Compound	Symmetry	Case	Functional	Remark	Result
gaseous Fe(C6H6)	-	name: (benzene)iron	PBE0-D3(BJ)//ωB97X-D3(BJ)	not checked against measurements; a structure keeps a stray imaginary mode	ionization energy (adiabatic) 5.57 eV
ε-TaN(10-11) slab with a layer of F adatoms on its N-terminated surface	-	1.12 nm² cell	rev-vdW-DF2	the surface itself rearranges; may be far too high, as forms that rebuild the surface were set aside	surface work function at 17.9 adsorbates/nm² 5.97 eV; average Bader charge per adsorbate at a coverage of 17.9 nm⁻² -0.68 e
Rh(acac)3* → Rh(acac)2* + acac* on Si-precovered Rh(111) (10.2 Si/nm²)	-	1.57 nm² cell, acac: acetylacetonate	harmonic transition-state theory on rev-vdW-DF2	this method missed its lab check on clean surfaces' barriers; the saddle is mainly another motion than the bond's breaking; may be too fast, as any rise to the separated fragments isn't counted	decadic logarithm of the forward rate coefficient in s⁻¹ at 200 °C 8.8; decadic logarithm of the forward rate coefficient in s⁻¹ at 300 °C 9.6; decadic logarithm of the forward rate coefficient in s⁻¹ at 400 °C 10.2; base-10 logarithm of the reactive sticking coefficient at 300 °C 0.0
the first transition state in the aqueous cleavage of the In-As bond of In(OH)2(H2O)-AsH2 (a cluster model of InAs) by H2SO4	-	3 further explicit waters, etchant at 1 mol/L, its parts already together, a path on which the metal first binds the new group; at this point: In-O forms	B3LYP-D4/C-PCM	a structure keeps a stray imaginary mode	d(In–As) for the bond to the leaving group 2.571 Å; unsigned wavenumber of the imaginary mode 70 cm⁻¹; d(In–O) of the forming bond 2.952 Å; ∠(forming bond, bond to LG) 100 °
non-crystalline In-Ga oxide of metal composition In:Ga = 3:1	-	O atom (neighbours Ga at 1.81 Å (which has 4 O), In at 2.12 Å (5 O), In at 2.16 Å (5 O); 3.39 Å from the defect) at an O vacancy (charge 0; the missing O was bonded to 4 In; nearest metals In at 1.9 Å, In at 2.1 Å, In at 2.3 Å, In at 3.0 Å and Ga at 3.2 Å)	r²SCAN with half a core hole	such values missed their lab check; a learned potential made the glass; it may ionize in a larger cell	defect-induced shift of the same atom's O K-edge onset -0.31 eV; O K-edge XAS centroid shift vs. the same atom in the defect-free structure 0.07 eV
the gas-phase dissociative electron attachment e⁻ + RhO2 → RhO⁻ + O	-	-	ωB97M-V//ωB97X-D3(BJ)	not checked against measurements; unsure, as CCSD(T) disagrees	thermodynamic energy threshold E_thr at 0 K 2.54 eV
geminal-silanol-terminated α-quartz SiO2(0001) (9.7 OH nm⁻²)	-	etch step (*O)SiF3 + H2S(g) → *OH + SiF3(SH)(g) (H2S breaking the last Si-O back bond; once the site has reacted with 1 HF), 1.44 nm² cell	transition-state theory on HSE06-D3(BJ)//r²SCAN+rVV10 with a ωB97M-V cluster correction	r2SCAN+rVV10 missed its lab check on barriers	decadic logarithm of the barrier-crossing frequency per vacant site in s⁻¹ from the gas at 1 Torr and 25 °C -26.9; decadic logarithm of the barrier-crossing frequency per vacant site in s⁻¹ from the gas at 1 Torr and 250 °C -15.0; decadic logarithm of the barrier-crossing frequency per vacant site in s⁻¹ from the gas at 1 Torr and 600 °C -8.5; common logarithm of the rate coefficient in s⁻¹ for crossing the barrier from the adsorbed state at 25 °C -23.3; common logarithm of the rate coefficient in s⁻¹ for crossing the barrier from the adsorbed state at 250 °C -8.8; common logarithm of the rate coefficient in s⁻¹ for crossing the barrier from the adsorbed state at 600 °C -1.0
single W_Al defect 4.0 Å beneath the Al-terminated Al3Ta(110) surface	-	-	rev-vdW-DF2	this method missed its lab check on pure metals	W-for-Al substitution energy vs. solid tungsten and aluminum 1.60 eV
gaseous ReO2F3	-	name: trifluorodioxorhenium	ωB97X-D3(BJ)	-	maximum bond angle θ(F-Re-O) 126 °; O–Re–O angle 109 °
dissociative electron attachment to gas-phase SnH3(OH) producing SnH3⁻ and OH	-	-	ωB97M-V//ωB97X-D3(BJ)	not checked against measurements	thermodynamic energy threshold E_thr at 0 K 1.96 eV
Hf-Co-Bi compound Hf6CoBi2	P-62m	r2SCAN structure	r²SCAN+SOC	-	resistivity–mean free path product for transport along a, constant-λ approximation 70.9 ×10⁻¹⁶ Ω m²; ρ₀λ product along c (constant mean free path approximation) 7.46 ×10⁻¹⁶ Ω m²; resistivity scaling figure of merit ρλ (constant-λ approximation, from orientation-averaged σ) 18.5 ×10⁻¹⁶ Ω m²
reaction 4/3 NiAl(s) + Al(CH3)2Cl(g) → 2/3 Ni2Al3(s) + 1/3 AlCl3(s) + 1/2 C(s) + 3/2 CH4(g)	-	-	r²SCAN+rVV10//rev-vdW-DF2	this method missed its lab check, putting depositions too far uphill	reaction energy without zero-point or thermal corrections -1.47 eV; reaction free energy at 200 °C with each gas at 1 bar -1.28 eV; reaction free energy at 300 °C with each gas at 1 bar -1.24 eV; reaction free energy at 400 °C with each gas at 1 bar -1.20 eV
the gas-phase oxidative addition Rh(acac) + SiH4 → RhH(SiH3)(acac)	-	acac: acetylacetonate	PW6B95-D3(BJ)//ωB97X-D3(BJ)	the same calculation in ωB97M-V missed its lab check on transition metals' reaction enthalpies; a ground state's spin is unsure; the bond is only partly broken in the product	enthalpy change of the reaction at 298 K -193.2 kJ/mol
silicon dangling bond with two N neighbors and one O neighbor, near the interface between Si(001) and Si4O5N2	-	4.1 Å into the amorphous Si4O5N2 from interface 1, total charge 0, reaction: Si-H + HF → Si-F + H2	HISS	one path at one site in one model; an end point may not be fully relaxed; the path dips below its end; the products have a lower arrangement; not checked against measurements	final-state energy relative to the isolated neutral passivated site and gas-phase HF -1.02 eV
m-HfO2	-	bromine atom occupying an oxygen lattice site (BrO), on the O site with 3 Hf neighbours at a mean 2.08 Å, net spin 0 μB at charge +3 and 1 μB at charge +2	HISS	it has rearranged away from the named sites; a lower electronic state was found; one charge is never the lowest (negative U); the host also self-traps holes; such values missed their lab check	vertical valence-band-to-defect transition energy, initial charge +3 4.93 eV
I dissociation step SiIN(C(CH3)(NCH(CH3)2))(CH(CH3)2)(ad) → SiN(C(CH3)(NCH(CH3)2))(CH(CH3)2)(ad) + I(ad) on the Co/Si-terminated CoSi(100) slab	-	-	r²SCAN+rVV10//rev-vdW-DF2	the same calculation in rev-vdW-DF2 missed its lab check; the slab's lower magnetic state isn't used	activation energy from the adsorbed reactant 0.17 eV
ionization of [Sc(OH)(H2O)5]²⁺ in water to H⁺ and the conjugate base [Sc(OH)2(H2O)4]⁺	-	-	PBE0-D3(BJ)/SMD//B3LYP-D4 with no outer waters and a literature proton hydration energy	the same calculation in ωB97M-V/SMD missed its lab check; the method's mean absolute error on like measurements is 4.1 log units; a structure keeps a stray imaginary mode	acid dissociation constant (pKa) at 25 °C 4.9
cyclo[CCCHCHCHCH] adsorbed on Ru/Si-terminated CsCl-type RuSi(110)	-	-	rev-vdW-DF2	-	shortest C–Si bond length between adsorbate and surface 1.93 Å; shortest C–Ru bond length between adsorbate and surface 2.06 Å; maximum C-C bond length within the adsorbate 1.42 Å
C_i near the SiO2/4H-SiC(1-100) interface	-	0.9 Å into the 4H-SiC from interface 1, bonded to 3 C at charge +2, bonded to 3 C + 1 Si at charge -4	HISS	one site in one model; includes a wider rearrangement of the stack; the defect moves or rebonds away from this site; the same calculation in HSE06 missed its lab check	disproportionation energy U_eff for 2 D^q → D^(q+1) + D^(q−1), q = +1 1.23 eV; disproportionation energy U_eff for 2 D^q → D^(q+1) + D^(q−1), q = 0 1.27 eV
atomic F adsorbed on Al-terminated RuAl(100) precovered with 16.7 F per nm²	-	1.07 nm² cell	optB88-vdW//rev-vdW-DF2	the same calculation in rev-vdW-DF2 missed its lab check on clean surfaces; the surface itself rearranges; the search may have missed a lower arrangement of the layer	adsorbate binding energy (negative = attractive) -4.60 eV; ΔΔE_ads vs. clean surface (positive = weaker binding) 1.37 eV
non-crystalline InGaZnO4	-	Zn atom (neighbours O at 1.93, 1.93, 1.96 and 2.12 Å; nearest metal Zn at 2.94 Å; 3.39 Å from the defect) at an O vacancy (charge +2; the missing O was bonded to 2 In and 1 Zn; nearest metals Zn at 2.0 Å, In at 2.1 Å, In at 2.3 Å, Zn at 2.7 Å and Zn at 3.1 Å)	HSE06 ΔSCF on r²SCAN geometries	not checked against measurements; a learned potential made the glass; without the cell's charged background, about 0.2 eV higher per unit of positive charge	Zn 2p chemical shift in binding energy, referenced to the average of all Zn sites in the defect-free film -0.07 eV
gas-phase dissociation CH3CO → CH2=C=O + H	-	parent molecule: acetyl radical	B2GP-PLYP-D3(BJ)//ωB97X-D3(BJ)	not checked against measurements	bond cleavage energy at 0 K 1.75 eV
Hf(OiPr)4 adsorbed on Si(100)-(2×1), with one Cl on each dimer atom	-	coverage 0.42 per nm², intact	r²SCAN+rVV10	-	net Bader charge of the adsorbate 0.01 e; adsorbate-induced shift of the vacuum level -0.24 eV
tetragonal BaTiO3(001) film (space group P4mm) between two short-circuited RuO2-terminated SrRuO3(001) electrodes	-	9 cation planes thick, ending in BaO, cubic perovskite SrRuO3 strained to fit the film, abrupt single-domain model, polarity named as it started, planes counted from the interface that the polarization points away from	r²SCAN+rVV10	not checked against measurements; the film lost most of its polarization as it relaxed	cation ⟨q_Bader⟩ in cation layer 1 1.57 e; cation ⟨q_Bader⟩ in cation layer 2 2.30 e; cation ⟨q_Bader⟩ in cation layer 3 1.56 e; cation ⟨q_Bader⟩ in cation layer 4 2.31 e; cation ⟨q_Bader⟩ in cation layer 5 1.56 e; cation ⟨q_Bader⟩ in cation layer 6 2.31 e
hexagonal 2H-MoSe2 (P63/mmc) with Se sites 1.56% occupied by P (5.0×10²⁰ dopants/cm³)	-	bulk layered crystal, periodic array of neutral dopants, at the undoped r2SCAN+rVV10 lattice, no spin-orbit coupling	LAK on r²SCAN+rVV10 geometries	not checked against measurements	E_VBM − EF (pristine host, rigid bands, equal hole concentration) 0.244 eV; DOS(EF) of the pristine host under equivalent rigid-band hole doping 3.2e+21 per eV per cm³
H2F3⁻-induced Si–Si cleavage of Si(SiH3)2(OH)-SiH3 in water (cluster model for Si)	-	3 further explicit waters, etchant at 1 mol/L, an alternative to the lowest path found, associative path	PBE0-D3(BJ)/SMD//B3LYP-D4	this method missed its lab check	ΔG‡(25 °C, largest rise from reactants or any earlier minimum) 93.9 kJ/mol
an isolated pair of neutral Al and Br atoms	-	lowest electronic state found, relative to the separate atoms	scalar-relativistic Hartree-Fock	not checked against measurements	V(r = 0.2 Å) 8670.0 eV; V(r = 0.25 Å) 5428.5 eV; V(r = 0.3 Å) 3541.5 eV; V(r = 0.35 Å) 2404.3 eV; V(r = 0.4 Å) 1701.6 eV; V(r = 0.45 Å) 1250.6 eV
Σ13 (320)[001] symmetric tilt grain boundary in CsCl-type RhAl	-	-	PBEsol + Landauer transport	the same calculation in r2SCAN missed its lab check on pure metals' clean boundaries	area-normalized resistance 3.82 fΩ m²; average electron reflection coefficient 62.4 %; area-normalized Landauer conductance 0.1634 ×10¹⁵ S/m²
gaseous [AlCl2(NEtMe)]2	-	-	PBE0-D3(BJ)	-	dipole moment 1.36 D; E_HOMO -8.42 eV; calculated HOMO-LUMO energy gap 7.96 eV; zero-point vibrational energy 611.9 kJ/mol; S⦵(298 K) 595 J/(mol K); harmonic frequency of the strongest IR band 594 cm⁻¹
NH2- and NH-covered beta-phase Si3N4(0001) (6.0 and 6.0 per nm², respectively)	-	O atom (in C8H11O2Si; bonded to C and Si; one of 2 alike) of the adsorbed product of the step N-H* + SiPh(OMe)3 → N-SiPh(OMe)2* + MeOH, coverage 0.67 per nm²	r²SCAN+rVV10	the product may have lower forms	d_O-C 1.42 Å; d_O-Si 1.64 Å; vertical position with respect to the top non-H surface atom prior to adsorption 2.5 Å
Si0.5Ge0.5(100)-(2×1), with one Cl on each dimer atom	-	etch step (*Ge)SiCl3 + *Ge-Cl → *Ge-*Ge + SiCl4(g), where the two that stay were already bonded before the step (SiCl4 leaving, with a neighbour's Cl; once the site has reacted with 2 HCl), at the Si that starts bonded to Cl at 2.03, Cl at 2.03, Cl at 2.04 and Ge at 2.43 Å, whose 2.43 Å bond breaks, 1.22 nm² cell	transition-state theory on rev-vdW-DF2//r²SCAN+rVV10	r2SCAN+rVV10 missed its lab check on barriers; includes the strain of a crowded layer; one random arrangement of the alloy	log₁₀ k at 25 °C (barrier crossing, k in s⁻¹) -2.7; log₁₀ k at 250 °C (barrier crossing, k in s⁻¹) 4.1; log₁₀ k at 600 °C (barrier crossing, k in s⁻¹) 7.7
(001)-oriented anatase TiO2/SnO2 superlattice	-	3 and 1 cation planes in turn, stress-free, space group P-4m2, the ideal anatase cell's axes a ≤ b, single domain at 0 K and fixed strain	r²SCAN+rVV10 with PBEsol's Born charges and ε∞	this method missed its lab check	mean static dielectric constant ε0 45.7; out-of-plane static dielectric constant 18.2; a-axis static dielectric constant 59.4; static relative permittivity along the b axis 59.4; static relative permittivity along the c axis 18.2